Calculated properties

monoclinic hafnium oxide [#14], Mo atom occupying a Hf lattice site (Mo(Hf)), net spin 0 μB at charge +2 and 1 μB at charge +1 by r2SCAN (remark: such values missed their lab check) → PL FWHM (0 K, electron capture, initial charge +2) 0.53 eV